Calculated properties

[rev-vdW-DF2] TS for B hopping inward at the tetragonal WSi2(112) surface with Si termination, 1.2 B atoms/nm², between its most stable site up to 2.15 Å deep and that 2.15 to 4.3 Å deep (remark: the saddle leads to a state with a displaced host atom): largest displacement of a host atom = 2.60 Å, strain energy of the host lattice = 2.63 eV
[rev-vdW-DF2] atomic F on the Ir(100) surface, 1.7 F atoms/nm², most stable site (remark: the real surface reconstructs, unlike this one): largest displacement of a host atom = 0.10 Å, strain energy of the host lattice = 0.11 eV
[rev-vdW-DF2] subsurface B (interstitial) at stepped Rh(211), 1.4 B atoms/nm², most stable site up to 2.15 Å deep: largest displacement of a host atom = 0.28 Å, strain energy of the host lattice = 0.87 eV